Crystal & System & Theory & Remark & Result \\
\hline
an In vacancy with added 2 H near the interface of amorphous HfO2 on amorphous In3GaZn2O8 & 3.2 Å into the amorphous In3GaZn2O8 from interface 1 & TASK & one site in one model; one charge is only metastable; the glass itself may hold the carrier; the same calculation in HSE06 missed its lab check & (0/-1) charge transition level above the VBM of amorphous In$_3$GaZn$_2$O$_8$ -0.29 eV \\
near-interface W_In in an a-Al$_2$O$_3$/a-In$_3$GaZn$_2$O$_8$ stack & 0.3 angstroms inside the In$_3$GaZn$_2$O$_8$ (amorphous) from interface 1 & HISS & one site in one model; one charge is only metastable; the glass itself may hold the carrier; the same calculation in HSE06 missed its lab check & (+3/+2) charge transition level above the VBM of amorphous In$_3$GaZn$_2$O$_8$ 3.36 eV; (+3/+1) charge transition level above the VBM of amorphous In$_3$GaZn$_2$O$_8$ 3.64 eV; (+2/+1) charge transition level above the VBM of amorphous In$_3$GaZn$_2$O$_8$ 3.92 eV \\